When an indium substitutional on lead in PbMgF6 (#148) (1 in 4) is calculated with AM05, the net μ_spin per cell is 1 μB and the largest atomic spin magnetic moment is 0.123 μB. When GaRhLa (#129) is calculated with r2SCAN+rVV10+SOC, the mean density of states in a window of roughly ±0.4 eV centred on EF is 0.666 states/eV per atom.